Formula; Symmetry; System; Functional; Remark; Principal ¹³C hyperfine coupling constant of smallest magnitude [MHz]; Intermediate-magnitude principal value of the ¹³C hyperfine tensor [MHz]; A(¹³C) principal value (largest in magnitude) [MHz]; Core contribution to A_iso(¹³C) [MHz]
cubic diamond (C); -; complex formed by a C interstitial and Al on a lattice site (C_{i}–Al_{C}), charge 0, spin 1/2, about C1 symmetry, nucleus: C with 4 C at 1.49 to 1.55 Å, 2.24 Å from the atom with the most spin; HSE; -; 29.7; 30.3; 41.8; -3.08
4H-SiC; P63mc; Ti on Si's site next to interstitial N, 4H polytype, charge 0, spin 1/2, on the quasi-cubic site of Si, about Cs symmetry, nucleus: C with 1 N at 1.34 Å, 2 Si at 1.85 Å and 1 Ti at 2.05 Å, 1.34 Å from the atom with the most spin; HSE; -; 16.0; -30.8; -33.4; -16.7
monoclinic HfO2; P2_1/c; complex formed by a substitutional La impurity at the Hf site and a substitutional C impurity at the O site (La_{Hf}–C_{O}), charge 0, spin 1/2, on the O site with 4 Hf at a mean 2.20 Å, about C1 symmetry, nucleus: C with 1 O at 1.40 Å, 3 Hf at 2.13 to 2.49 Å and 1 La at 2.56 Å, part of the defect and with the most spin; HSE; -; -14.6; -18.9; 150; -62.8
α-Al2O3; -; complex formed by a substitutional Ga impurity at the Al site and a substitutional C impurity at the Al site (Ga_{Al}–C_{Al}), charge 0, spin 1/2, about C1 symmetry, nucleus: C with 3 O at 1.38 to 1.39 Å, part of the defect and with the most spin; HSE; this charge is never the stable one; 288; 288; 527; -87.8